Calculated properties

1. monoclinic HfO2 (P21/c), Sn on Hf's site next to W on Hf's site, charge 0, spin 1, about C1 symmetry, nucleus: Hf with 7 O at 2.04 to 2.25 Å, 3.41 Å from the atom with the most spin: HSE06 (remark: hardly checked against measurements for such a metal; the isotropic part lacks core polarization) ¹⁷⁷Hf principal hyperfine coupling constant (smallest in magnitude) 5.46 MHz, intermediate-magnitude principal value of the ¹⁷⁷Hf hyperfine tensor 5.78 MHz, ¹⁷⁷Hf HFC principal value Aii (greatest in magnitude) 6.26 MHz